Computed values

Compound, Space group, Theory, Result
Li3YPu2S6, C2/m, r²SCAN, average atomic basin volume of lithium from Bader analysis 4.0 Å³; average atomic basin volume of yttrium from Bader analysis 14.3 Å³; average atomic basin volume of plutonium from Bader analysis 20.0 Å³; average atomic basin volume of sulfur from Bader analysis 31.3 Å³
SrFeRhP2, I-4m2, r²SCAN, average atomic basin volume of strontium from Bader analysis 18.6 Å³; average atomic basin volume of iron from Bader analysis 11.9 Å³; average atomic basin volume of rhodium from Bader analysis 17.7 Å³; average atomic basin volume of phosphorus from Bader analysis 21.2 Å³
Na4NiMn3S8, R-3m, r²SCAN, average atomic basin volume of sodium from Bader analysis 9.0 Å³; average atomic basin volume of nickel from Bader analysis 10.6 Å³; average atomic basin volume of manganese from Bader analysis 9.8 Å³; average atomic basin volume of sulfur from Bader analysis 26.4 Å³
La6Zn2Al, Immm, r²SCAN, average atomic basin volume of lanthanum from Bader analysis 30.9 Å³; average atomic basin volume of zinc from Bader analysis 27.5 Å³; average atomic basin volume of aluminum from Bader analysis 38.4 Å³
Sc8Se, P-62m, r²SCAN, average atomic basin volume of scandium from Bader analysis 21.5 Å³; average atomic basin volume of selenium from Bader analysis 29.4 Å³
C22H20N2O8, P-1, r²SCAN+rVV10, average atomic basin volume of carbon from Bader analysis 9.1 Å³; average atomic basin volume of hydrogen from Bader analysis 4.6 Å³; average atomic basin volume of oxygen from Bader analysis 17.9 Å³; average atomic basin volume of nitrogen from Bader analysis 12.2 Å³
CuMgSbSe3, P21/m, r²SCAN, average atomic basin volume of copper from Bader analysis 13.9 Å³; average atomic basin volume of magnesium from Bader analysis 6.5 Å³; average atomic basin volume of antimony from Bader analysis 23.5 Å³; average atomic basin volume of selenium from Bader analysis 31.9 Å³
Ag4BiP10, R3m, r²SCAN, average atomic basin volume of silver from Bader analysis 21.8 Å³; average atomic basin volume of bismuth from Bader analysis 27.0 Å³; average atomic basin volume of phosphorus from Bader analysis 19.9 Å³